DFT (r2SCAN) run on amorphous InGaZnO4, O atom (bonded to 1 In, 2 Ga and 1 Zn; 3.66 Å from the defect) at interstitial H (charge -1; as H on metal; nearest metals Zn at 1.6 Å, Ga at 1.7 Å, Zn at 3.0 Å, Zn at 3.2 Å and Ga at 3.3 Å) (remark: such values missed their lab check; a learned potential made the glass; usually not the lowest form at this charge) finished: C_Q(¹⁷O) = -3.16 MHz, EFG asymmetry parameter η = 0.52